Relaxed structures from a DFT study of the gas-phase oxygen transfer Mo(EtCp)2 + N2O → MoO(EtCp)2 + N2

They can include metastable forms and fragments. Learned potentials proposed many of the starting structures.

A free molecule (14 C, 18 H, 1 Mo and 1 O atoms, singlet), relaxed in ωB97X-D3(BJ):
34
pbc="F F F"
Mo -0.647 -0.768 0.047
C 0.07 2.436 2.117
H -0.195 2.428 1.049
H -0.345 3.352 2.565
H 1.167 2.493 2.204
C -0.49 1.197 2.811
H -1.589 1.196 2.729
H -0.249 1.225 3.888
C 0.008 -0.107 2.251
C 1.159 -0.31 1.424
H 1.913 0.434 1.176
C 1.235 -1.71 1.139
H 2.011 -2.191 0.546
C 0.087 -2.34 1.67
H -0.167 -3.397 1.596
C -0.656 -1.347 2.375
H -1.609 -1.505 2.88
C 1.157 1.945 -2.03
H 1.108 1.93 -0.93
H 1.234 2.993 -2.359
H 2.084 1.435 -2.336
C -0.079 1.276 -2.63
H -0.018 1.307 -3.732
H -0.982 1.843 -2.353
C -0.275 -0.154 -2.201
C 0.74 -1.117 -1.895
H 1.81 -0.913 -1.86
C 0.128 -2.349 -1.608
H 0.64 -3.26 -1.298
C -1.291 -2.182 -1.677
H -2.04 -2.962 -1.557
C -1.516 -0.838 -2.102
H -2.492 -0.37 -2.224
O -1.91 0.33 0.326

The reactants' complex (14 C, 18 H, 1 Mo, 2 N and 1 O atoms, triplet), relaxed in ωB97X-D3(BJ):
36
pbc="F F F"
Mo 0.232 0.941 -0.15
C -2.699 -1.094 1.368
H -3.185 -2.035 1.672
H -1.682 -1.079 1.788
H -3.261 -0.267 1.829
C -2.663 -0.964 -0.154
H -2.171 -1.845 -0.597
H -3.696 -0.965 -0.547
C -1.97 0.277 -0.655
C -1.978 1.563 -0.041
H -2.478 1.819 0.892
C -1.235 2.469 -0.868
H -1.111 3.537 -0.697
C -0.755 1.729 -2.003
H -0.216 2.143 -2.854
C -1.212 0.376 -1.855
H -1.026 -0.446 -2.547
C 0.822 -2.721 0.914
H -0.046 -2.381 0.327
H 0.545 -3.651 1.434
H 1.627 -2.964 0.204
C 1.26 -1.646 1.909
H 2.138 -2.005 2.474
H 0.468 -1.478 2.657
C 1.613 -0.325 1.277
C 1.365 0.961 1.84
H 0.882 1.143 2.801
C 1.887 1.96 0.951
H 1.908 3.034 1.132
C 2.455 1.277 -0.179
H 2.987 1.743 -1.008
C 2.275 -0.129 0.033
H 2.596 -0.92 -0.643
N 1.82 -0.441 -3.407
N 2.102 0.627 -3.565
O 2.4 1.757 -3.732
